{"formula": "low-cristobalite SiO2(101) (single-silanol coverage: 4.9 nm⁻²)", "case": "band of the symmetric N-H stretch of NH2 bonded to N and Ru (one mode per cell) at the reacting site after the step O-Ru(EtCp)* + N2H4 → O-Ru(NHNH2)* + EtCpH (earlier: Ru(EtCp)(dmpd) binds at O-H and loses dmpd as Hdmpd; dmpd = 2,4-dimethylpentadienyl), cell area 1.6 nm²", "xc": "r2SCAN+rVV10", "remark": "the product may have lower forms", "average length of the stretching bonds [Å]": 1.018, "longitudinal Cartesian force constant between the bonded atoms [eV/Å²]": 39.2}